N-type conduction in aragonite-type LaBO3 was studied in HSE06 + SOC, where its maximum PF/τ at 300 K equals 17 ×10¹⁰ W/(m K² s).
LiEuPS4 (#142) was studied in r2SCAN+U, where its Weiss temperature equals -0.91 K.
Within r2SCAN+rVV10, C17H13ClFNO3 (#2) is found to have an avg. Bader charge (H) of 0.05 e.
Within DFT (r2SCAN), Ta4Ir5Sb5 (#82) (remark: signs depend on the cell's orientation) is found to have a second-order NLO tensor element d31 of 2.16 pm/V and a second-order NLO tensor element d14 of 0.31 pm/V.
Cs2PbPuSe4 (#10) was studied in r2SCAN+rVV10, where its avg. Bader charge (Cs) equals 0.77 e, its avg. Bader charge (Pb) equals 0.96 e, its avg. Bader charge (Pu) equals 1.83 e and its avg. Bader charge (Se) equals -1.08 e.
Within DFT (r2SCAN), osmium-189 Mössbauer spectra of Os3Sn7 (#229) is found to have an e²qQ for Os of -11.39 mm/s, a principal EFG component Vzz at the Os site of -16.0 ×10²¹ V/m² and an asymmetry parameter of the electric field gradient at Os of 0.00.
FeCo2Ir (P4/mmm) was studied in DFT (r2SCAN), where its principal EFG component Vzz at the Ir site equals -0.54 ×10²¹ V/m², its asymmetry parameter of the electric field gradient at Ir equals 0.00, its size of the Ir NMR quadrupolar coupling CQ equals 10.6 MHz and its highest pure quadrupole resonance frequency of iridium equals 5.29 MHz.
Within DFT (r2SCAN), 8H-SiC (#186) is found to have an electron Fröhlich coupling constant of 0.351, a stabilisation energy of the electron polaron of 43 meV, an effective mass of the electron polaron of 0.46 m_0, a hole Fröhlich coupling constant of 0.642, a hole polaron stabilization energy of 78 meV and a m_pol (holes) of 1.6 m_0.